Computed values

Calculations on one Cl atom on free-standing graphene with a divacancy whose 4 rim atoms are replaced by N and O in turn with HSE06-D3(BJ) on r²SCAN+rVV10 geometries (remark: r2SCAN+rVV10 missed the one such barrier measured; bonds of the sheet break open; partly strain, at r2SCAN+rVV10's lattice constant) yield a transition-state energy for permeation relative to the free atom of 1.53 eV, a transition-state energy for crossing the sheet vs. ½ Cl2 of 2.84 eV and an energy relative to an adatom on the pristine sheet, at the transition state for passing through of 2.21 eV. Calculations on one Si atom on freestanding graphene with a single-ring hole passivated by 6 F atoms, one on each rim atom with HSE06-D3(BJ) on r²SCAN+rVV10 geometries (remark: r2SCAN+rVV10 missed the one such barrier measured; partly strain, at r2SCAN+rVV10's lattice constant) yield a transition-state energy for permeation relative to the free atom of -0.71 eV and an energy relative to an adatom on the pristine sheet, at the transition state for passing through of -0.18 eV. Calculations on one Sc atom on defect-free freestanding single-layer InSe with RPBE on r²SCAN+rVV10 geometries (remark: the same calculation in r2SCAN+rVV10 missed its lab check) yield a transition-state energy for penetration relative to the free atom of -1.67 eV. With RPBE on r²SCAN+rVV10 geometries, we obtain for single Mn atom on freestanding 1H-phase MoSe2 monolayer with both Se atoms removed from each of two neighbouring columns (remark: the same calculation in r2SCAN+rVV10 missed its lab check; the path didn't fully converge) a transition-state energy for penetration relative to the free atom of -2.36 eV and a transition-state energy for passing through the sheet, relative to an adatom on the pristine sheet of -2.19 eV. Calculations on one S atom on free-standing monolayer 1H-WS2 with two S vacancies, one in each face and as close as they can be with RPBE-D3(0) on r²SCAN+rVV10 geometries (remark: r2SCAN+rVV10 missed the one such barrier measured; bonds of the sheet break open; changing places with one of the sheet's atoms may be far easier; partly strain, at r2SCAN+rVV10's lattice constant) yield a transition-state energy for permeation relative to the free atom of -2.13 eV and an energy relative to an adatom on the pristine sheet, at the transition state for passing through of -0.27 eV.